First-principles data

Q: What does DFT-HSE06 give for a Mg atom occupying an Al lattice site complexed with a N atom occupying an O lattice site in sapphire (Al2O3) (charge +1, spin 1/2, about C1 symmetry, nucleus: O with 4 Al at 1.84 to 2.01 Å, 2.59 Å from the atom with the most spin)?
A: The Np↑ − Np↓ in the atom's PAW sphere is 0.032 electrons.

Task: estimate the rev-vdW-DF2 result for gaseous Mn(C6H5O)(CO)3 (C6H5O has SMILES [O-]C=C1C=CC=C1) (from the P21/c structure with 4 formula units per primitive unit cell).
Answer: permanent dipole moment 4.67 D, lowest ω_harm 27 cm⁻¹ and mean bond length ⟨d(Mn–C)⟩ 2.008 angstrom

Q: What does DFT-PBEsol give for the band of the O-H stretch of OH bonded to Hf (one mode per cell) at the reacting site before the step O-H* + MoOCl4 → O-MoOCl3* + HCl on hydroxylated (-111)-oriented monoclinic HfO2 surface with 2.3 × 10¹⁴ terminal and 2.3 × 10¹⁴ bridging OH per cm² (simulation cell of 1.3 nm²) (remark: other bonds also changed, which the equation doesn't show)?
A: The avg. bond length (stretching bonds) is 0.972 angstrom.

Task: estimate the transition-state theory on rev-vdW-DF2//r2SCAN+rVV10 result for the reaction SiH4(g) → SiH3* + H* (dissociative adsorption; SiH3 goes to the Ga atom and H to the Sb atom) at two bonded surface atoms (bare Ga and bare Sb) on clean (110)-oriented GaSb surface (surface supercell of 1.58 nm²) (remark: r2SCAN+rVV10 missed its lab check on barriers).
Answer: log10 of the number of barrier crossings per second per free site from the gas at 1 Torr, 400 °C -3.0, log10 of the number of barrier crossings per second per free site from the gas at 1 Torr, 550 °C -1.7, log10 of the number of barrier crossings per second per free site from the gas at 1 Torr, 700 °C -0.8, common logarithm of the rate constant in s⁻¹ for the adsorbed reactant to cross the barrier at 400 °C 4.2 and common logarithm of the rate constant in s⁻¹ for the adsorbed reactant to cross the barrier at 550 °C 5.7

Q: What does DFT-r2SCAN give for interstitial Zn in amorphous SnO2 (midgap Fermi level) (remark: not checked against measurements; a learned potential made the glass)?
A: The most stable charge state is 2 e.

Q: What does r2SCAN+rVV10 give for the reaction O-Co(C5H5)* + HCOOH → O-Co(O2CH)* + CpH (co-reactant's ligand exchange; following O-H* + CoCp2 → O-Co(C5H5)* + CpH; the grafted Co is bonded to one O and one OH of the surface) on α-cristobalite SiO2(101) with 4.9 single silanols per nm² (1.63 nm² cell) (remark: not checked against measurements; the reference surface isn't in its lowest form)?
A: The energy of desorption of the gaseous product is 0.41 eV.

Q: What does ωB97M-V/SMD//B3LYP-D4 with no outer waters give for aqueous [WO2(C2H4NO2)(OH)2]⁻ (distorted octahedral, singlet, ligand bound by 1 O on N and 1 carbonyl O, protonated at amide N; ligand, in any protonation state: acetohydroxamate)?
A: The net atomic charge of tungsten from intrinsic atomic orbitals is 2.04 e, the intrinsic atomic orbital charge on the acetohydroxamate ligand is -0.49 e, the IAO atomic charge averaged over the oxo O atoms is -0.78 e, the ⟨q_IAO⟩ of the OH ligands is -0.50 e and the highest IAO charge on any H atom is 0.394 e.

Q: What does rev-vdW-DF2 give for an ordered monolayer of the carboxylic acid C11H5F17O2 (R-COOH → RCOO* + ½ H2, R = 1H,1H,2H,2H-perfluorodecyl) on bare Al(111) surface (remark: not checked against measurements; a thicker slab binds a little more weakly; a small difference, which magnifies errors)?
A: The energy change per molecule added on taking the packing density from 2.42 to 2.90 per nm² (negative if energy is released) is -2.7 eV and the energy change per molecule added on taking the packing density from 2.90 to 3.63 per nm² (negative if energy is released) is -2.3 eV.

Task: estimate the DFT-r2SCAN result for potassium interstitial close to the amorphous SiO2/amorphous InGaZnO4 interface (2.0 Å into the amorphous SiO2 from interface 2, bonded to 6 O at charge +1, Fermi level at the VBM of amorphous InGaZnO4, against bcc K) (remark: one site in one model; not checked against measurements).
Answer: defect formation energy E_f for q = +1 -4.24 eV

Q: What does DFT-r2SCAN give for P substituting for Si at the coincidence interface of tetragonal MoSi2(110) with β-Si3N4(0001) (substituting on the most open Si site, one solute atom per 0.53 nm², matched at 3:1 surface cells, rotated by 29.9°, Si3N4 strained by 3.1% and 2.8%) (remark: not checked against measurements; an idealized interface, with no sites tried inside the Si3N4)?
A: The segregation energy relative to a substitutional site in bulk MoSi2 (negative = favorable segregation) is -0.70 eV.

Task: estimate the DFT-r2SCAN result for a Li atom occupying a Mg lattice site complexed with an O vacancy in MgO in Fm-3m, #225 (charge +1, atom: Mg with 5 O at 1.96 to 2.07 Å, 2.3 Å from the defect).
Answer: ground-state Bader charge of Mg 1.65 e and shift in the QTAIM atomic charge of Mg from its value in the defect-free crystal -0.02 e

Task: estimate the rev-vdW-DF2 result for Ru_Ta defect at a depth of 0.6 Å in N-terminated ε-TaN(10-11) (remark: this method missed its lab check on pure metals).
Answer: substitution energy of Ru for Ta relative to bulk Ru and bulk Ta 2.08 eV and segregation energy E_seg with respect to the same type of site at a depth of 3.7 Å (negative if this site is favoured) -2.23 eV

Q: What does DFT-r2SCAN give for an O atom (bonded to 3 Ga; to 2 Ga without the defect; 2.51 Å from the defect) at an O vacancy (charge 0; the missing O was bonded to 3 Ga and 1 Zn; nearest metals Ga at 1.6 Å, Ga at 1.8 Å, Ga at 2.1 Å, Zn at 2.7 Å and Ga at 3.5 Å) in amorphous GaZnO_x (Ga/Zn = 5/1) (remark: such values missed their lab check; a learned potential made the glass)?
A: The ¹⁷O quadrupole coupling constant (C_Q) is -4.60 MHz and the EFG tensor asymmetry is 0.87.

Task: estimate the DFT-PBEsol result for one W adatom at the triangular-microfaceted B step of the Pd(111) surface (remark: the adatom is metastable, as it's lower once it enters or rearranges the surface; the program warned about an electronic state).
Answer: distance to the nearest Pd atom at the step's foot 2.38 angstrom, net Bader charge at the bottom of the step 0.99 e and absolute Hirshfeld spin moment at the foot of the step 0.00 μ_B

Task: estimate the DD-PBE0 on HSE06 geometries result for a Co atom occupying a Sn lattice site in tetragonal rutile SnO2 (-1 charge state, total spin 2, close to D2h).
Answer: spin population summed over all Co atoms 3.24 electrons, spin population summed over all O atoms 0.74 electrons and spin population summed over all Sn atoms 0.01 electrons

Task: estimate the HISS result for substitutional Ge complexed with a Cu interstitial defect in c-Si (M_tot = 0 μ_B at q = +1, M_tot = 1 μ_B at q = 0) (remark: depends on the cell's size).
Answer: generalized coordinate change ΔQ, charge states +1/0 0.23 amu^½ Å and max. atomic displacement, +1/0 0.01 angstrom

Task: estimate the r2SCAN+rVV10 result for a normal Al–O bond near the Al2O3/In0.5Ga0.5As interface on the As-terminated (001) face (1.0 Å into the amorphous Al2O3 from interface 1, the upper As-terminated (001) face of In0.5Ga0.5As against Al2O3, total charge 0, reaction: Al-O + NH3 → Al-NH2 + H-O) (remark: one path at one site in one model; the bonds that change differ from those named; an end point may not be fully relaxed; the products have a lower arrangement; not checked against measurements).
Answer: reverse reaction barrier 0.43 eV and ΔE = E_final − E_initial 2.39 eV

Task: estimate the LAK on r2SCAN geometries result for an O atom (bonded to 2 In and 1 Ga; 2.63 Å from the defect) at an O vacancy holding two H (charge +2; as one H on metal and a hydroxyl; the missing O was bonded to 3 In and 1 Ga; nearest metals In at 2.1 Å, In at 2.2 Å, Ga at 2.4 Å, In at 2.4 Å and Ga at 3.7 Å) in amorphous In-Ga-Zn oxide (In:Ga:Zn = 3:2:1) (remark: such values missed their lab check; a learned potential made the glass).
Answer: ¹⁷O quadrupole coupling constant (C_Q) 4.69 MHz

Q: What does ωB97X-D3(BJ) give for the transition state of the gas-phase oxidative addition Cu(acac) + H2O → CuH(acac)(OH) (singlet path; acac: acetylacetonate)?
A: The interatomic distance R(O-H) of the cleaving bond is 1.69 angstrom, the Mayer bond index of the breaking O···H bond is 0.21, the length of the forming Cu–O bond is 1.80 angstrom, the Mayer bond index for the forming Cu-O bond is 0.89, the length of the forming Cu–H bond is 1.42 angstrom and the Mayer bond index for the forming Cu-H bond is 0.70.

Task: estimate the LAK on r2SCAN geometries result for a Ga atom (bonded to 4 O at 1.85 to 1.91 Å) in amorphous InGaO_x (In/Ga = 1/5) (undefected host, quenched structure no. 5) (remark: such values missed their lab check; a learned potential made the glass).
Answer: ⁷¹Ga NMR quadrupolar coupling parameter C_Q 19.6 MHz

Task: estimate the r2SCAN+rVV10 result for monolayer ZrOF2 in the NbOI2 structure (relaxed from a polar initial structure) (remark: this method missed its lab check; it has no polar well; another form is lower than the polar one).
Answer: polar displacement of the metal atoms along the metal–oxygen chains -0.001 angstrom

Task: estimate the HSE06 on r2SCAN geometries result for an In atom (bonded to 5 O; 3.51 Å from the defect) at an O vacancy holding one H (charge -1; as H on metal; the missing O was bonded to 3 In and 1 Ga; nearest metals In at 1.8 Å, Ga at 1.9 Å, In at 2.4 Å, In at 2.8 Å and In at 3.4 Å) in amorphous In-Ga-Zn oxide (In:Ga:Zn = 10:1:1) (remark: such values missed their lab check, which had only other elements; a learned potential made the glass; it may ionize in a larger cell; metals trap two of the electrons, and in HSE06 such forms are almost never as stable as charge +1).
Answer: quadrupole coupling constant C_Q of ¹¹⁵In -156 MHz

Task: estimate the collision theory for hard spheres 5 Å across result for the isolated-molecule (gas-phase) reaction Sc(N(CH3)2)3 + HI → Sc(N(CH3)2)2I + HN(CH3)2 (remark: not checked against measurements; no saddle was found, and the real rate may be far lower; the pair may be trapped as a complex).
Answer: log10 rate constant (upper bound, cm3 molecule-1 s-1, 100 °C, high-P limit) -9.6, log10 rate constant (upper bound, cm3 molecule-1 s-1, 200 °C, high-P limit) -9.5, log10 rate constant (upper bound, cm3 molecule-1 s-1, 300 °C, high-P limit) -9.5 and log10 rate constant (upper bound, cm3 molecule-1 s-1, 400 °C, high-P limit) -9.5

Task: estimate the DFT-HSE06 result for nitrogen substituting for oxygen near the interface of amorphous Al2O3 on amorphous In3GaZn2O8 (interface 1, depth 6.9 Å into a-In3GaZn2O8, CN(Ga) = 1, CN(In) = 1, CN(Zn) = 2) (remark: one site in one model).
Answer: net spin polarization N↑ − N↓ in charge state +2 1 μ_B, shortest bond distance from the N atom, to a neighbouring O, charge state +2 1.326 angstrom, intrinsic atomic orbital (IAO) partial charge of N in charge state +2 -0.66 e and largest Hirshfeld atomic magnetic moment, on N, in charge state +2 0.61 μ_B

Q: What does r2SCAN+rVV10 give for the reaction Si-C + H2S → Si-SH + H-C of one molecule with one Si-C bond in OSG (SiCOH) with a Si-CH2-Si to Si-O-Si ratio of 1:3 (Si32C16O48H32 cell) (single representative site, Si-C length 1.85 Å, attacked Si coordination 2 O + 2 C, leaving C coordination 2 H + 2 Si, angles at C of 110, 110 and 111 deg to the bond, intact molecule beside it) (remark: the glass is a bond-switching model)?
A: The Si–C distance for the scissile bond (attacked to departing atom) is 1.85 angstrom, the Si–S distance (attacked atom to the molecule's S) is 4.53 angstrom, the separation between the incoming molecule's S and the transferred H is 1.35 angstrom and the C···H distance (leaving atom to transferred atom) is 3.69 angstrom.

Task: estimate the LAK on r2SCAN geometries result for GaAlAs2 (P-4m2) with Mg on 6.25% of the Al sites (6.8×10²⁰ cm⁻³) (ordered alloy, periodic array of neutral dopants, at the undoped r2SCAN lattice, no spin-orbit coupling) (remark: the same calculation in HSE06 missed its lab check).
Answer: computed band gap change of the undoped host at the same hole concentration in a jellium background 0.009 eV, optical band gap widening (undoped host, same hole concentration, jellium background) 0.226 eV, optical effective mass of the undoped host with the same number of holes in a jellium background 0.500 m₀ and unscreened Drude plasma frequency of the pure host with equivalent jellium-compensated hole doping 1.37 eV

Task: estimate the HISS result for gallium substituting for aluminum near the interface of amorphous Al2O3 on amorphous InGaZnO4 (0.4 Å into the amorphous Al2O3 from interface 2, at a site bonded to 4 O, Fermi level at the VBM of amorphous InGaZnO4, against α-Ga and fcc Al) (remark: one site in one model; a hybrid's energy for a metal is a doubtful reference; not checked against measurements).
Answer: defect formation energy E_f for q = 0 3.17 eV

Task: estimate the harmonic transition-state theory on RPBE//rev-vdW-DF2 result for the surface reaction SiHCl3* → SiCl3* + H* on the silicon-terminated (111) face of C54-phase TiSi2 at an initial CH3 coverage of 8.8 per nm² (A = 1.36 nm²) (remark: the surface itself rearranges; the barrier may be too high, as the path starts above the reactants' lowest state; the layer rearranges into a higher form than its reference, and a lower one may exist; may include a further rebuilding of the surface; a lower path, on which other bonds change too, may exist; the barrier may be too low, as DFT didn't follow the whole path; may be too fast, as any rise to the separated fragments isn't counted; the reactant is unbound in this method, so this means little).
Answer: log10 of the forward rate constant in s⁻¹ at 200 °C -6.9, log10 of the forward rate constant in s⁻¹ at 300 °C -3.4 and log10 of the forward rate constant in s⁻¹ at 400 °C -1.0

Q: What does DFT-HSE06 give for oxygen interstitial close to the amorphous ZrO2/amorphous Al2O3 interface (a-Al2O3, distance to interface 1 = 1.5 Å, q = +2: bonds to 1 Al + 3 Zr, q = -2: bonds to 3 Al + 1 Zr) (remark: one site in one model; includes a wider rearrangement of the stack; not converged with the cell's size; this method missed its lab check)?
A: The ε(0/-2) − E_VBM, a-ZrO2 is 1.52 eV, the EC − Et (0/-2, a-ZrO2) is 3.55 eV, the ε(0/-2) − E_VBM, a-Al2O3 is 1.51 eV and the EC − Et (0/-2, a-Al2O3) is 3.92 eV.

Task: estimate the r2SCAN on HSE06 geometries result for an Ag atom occupying a Si lattice site in zinc-blende SiC (3C polytype, charge -2, spin 1/2, about C3v symmetry, nucleus: Si with 4 C at 1.84 to 1.91 Å, 1.84 Å from the atom with the most spin, mean of 3 alike) (remark: the isotropic part lacks core polarization).
Answer: ²⁹Si isotropic hyperfine coupling constant 21.1 MHz and anisotropic ²⁹Si hyperfine constant b (A∥ = a + 2b) 0.05 MHz

Task: estimate the DD-PBE0 on HSE06 geometries result for a Ga-on-As antisite complexed with an As vacancy in zinc-blende GaAs (charge +2, spin 1/2, about Cs symmetry, nucleus: Ga with 1 Ga at 2.45 Å and 3 As at 2.47 to 2.50 Å, 2.45 Å from the atom with the most spin) (remark: probably depends on the cell's size).
Answer: Voronoi atomic spin population ρ 0.004 electrons

Task: estimate the HSE06 on r2SCAN geometries result for an extra Y atom in amorphous SiO2 with one OH group to six Si (mean over cells' lowest sites) (remark: not checked against measurements; the glass is a bond-switching model).
Answer: (+1/+3) thermodynamic transition level above the valence band edge 2.58 eV and (0/+1) thermodynamic transition level above the valence band edge 6.26 eV